DFT results

Pd2Si (P-62m), -3% biaxial strain in the (11-20) plane
functional: hybrid DFT (HSE06)
calculated band gap: 0.00 eV
observed: unstrained Pd2Si (P-62m): band gap 0 eV (a metal, no gap)